{"formula": "vacant N site near the interface of Si₃N₄ on both polar faces of GaN", "case": "0.8 Å inside GaN from its N-polar (0001̄) interface with Si₃N₄ (interface 2), bonded to 3 Ga and 1 Si", "xc": "r²SCAN", "remark": "one site in one model; a metastable level in HSE06; not converged with the cell's size; the same calculation in HSE06 missed its lab check", "(0/-1) charge transition level above the VBM of GaN [eV]": 1.39}
{"formula": "Ga vacancy with added 3 H near the interface of Al₂O₃ on GaN(0001)", "case": "3.4 Å deep in GaN, interface 1, Ga-face (0001) GaN/Al₂O₃", "xc": "HSE", "remark": "one site in one model; includes a wider rearrangement of the stack; this method missed its lab check", "(+2/0) charge transition level above the VBM of GaN [eV]": 0.49}
{"formula": "Ga vacancy with added 2 H near the interface of Al₂SiO₅ on GaN(0001)", "case": "3.5 Å deep in GaN, interface 1, Ga-face (0001) GaN/Al₂SiO₅", "xc": "HISS", "remark": "one site in one model; a metastable level in HSE06; includes a wider rearrangement of the stack; an unsure charge correction; a broken-symmetry spin state; the same calculation in HSE06 missed its lab check", "(+2/+1) charge transition level above the VBM of GaN [eV]": 1.85}
{"formula": "N_O defect near the interface of SiO₂ with the polar faces of GaN", "case": "GaN(0001̄)/a-SiO₂, N face, interface 2, 1.2 Å into a-SiO₂, site coordinated by 2 Si", "xc": "TASK", "remark": "one site in one model; one charge is only metastable; includes a wider rearrangement of the stack; not converged with the cell's size; the same calculation in HSE06 missed its lab check", "(+3/+2) charge transition level above the VBM of GaN [eV]": -1.07}
{"formula": "Ga-vacancy defect near the interface of a pseudomorphically strained Al₀.₅Ga₀.₅N epilayer on GaN(0001)", "case": "1.6 Å deep on the Al₀.₅Ga₀.₅N side of interface 1 with Ga-polar (0001) GaN, 4 N neighbours", "xc": "HISS", "remark": "one site in one model; a metastable level in HSE06; a broken-symmetry spin state; the same calculation in HSE06 missed its lab check", "(+1/0) charge transition level above the VBM of GaN [eV]": 1.37}
{"formula": "near-interface N dangling bond back-bonded to three Ga atoms in HfO₂/GaN(0001)", "case": "1.3 Å deep in GaN, interface 2, N-face (0001̄) GaN/HfO₂", "xc": "r²SCAN", "remark": "one site in one model; the same calculation in HSE06 failed its lab check on Si and SiC", "(0/-1) charge transition level above the VBM of GaN [eV]": 0.62}
{"formula": "Ga vacancy-H complex in the near-interface region of coherent Al₀.₂₅Ga₀.₇₅N on (0001) GaN", "case": "4.2 Å into the Al0.25Ga0.75N from interface 1, the Ga face, (0001), of GaN against Al0.25Ga0.75N", "xc": "HISS", "remark": "one site in one model; one charge is only metastable; the defect moves or rebonds away from this site; a broken-symmetry spin state; the same calculation in HSE06 missed its lab check", "(+2/+1) charge transition level above the VBM of GaN [eV]": -0.56}